DFT results

monoclinic ZrO2 in P21/c, Y on Zr's site next to interstitial H, charge -1, spin 1/2, about C1 symmetry, nucleus: Zr with 7 O at 2.05 to 2.29 Å, 5.7 Å from the atom with the most spin by HSE06 (remark: hardly checked against measurements for such a metal; this charge is never the stable one; much of the isotropic part may be the PAW potential's error; the isotropic part is numerically unsure by about 3 MHz; the orbital term is left out, and may be large; the isotropic part lacks core polarization) → isotropic ⁹¹Zr hyperfine coupling a -6.00 MHz